With DFT-HSE06, we obtain for a Ge vacancy near the interface of SiO2 on Si0.5Ge0.5(001) strained to Si (3.7 Å into the Si0.5Ge0.5 from interface 1, at a site bonded to 1 Ge + 3 Si) (remark: one site in one model; this method missed its lab check) a 0/-1 CTL relative to the Si<sub>0.5</sub>Ge<sub>0.5</sub> VBM of 0.57 eV, an E<sub>c</sub> − E(0/-1), Si<sub>0.5</sub>Ge<sub>0.5</sub> of 0.16 eV, an ε(0/-1) − E<sub>VBM</sub>, a-SiO<sub>2</sub> of 4.55 eV, a (0/-1) charge transition level below the CBM of amorphous SiO<sub>2</sub> of 2.92 eV, a -1/-2 CTL relative to the Si<sub>0.5</sub>Ge<sub>0.5</sub> VBM of 0.72 eV and an E<sub>c</sub> − E(-1/-2), Si<sub>0.5</sub>Ge<sub>0.5</sub> of 0.02 eV.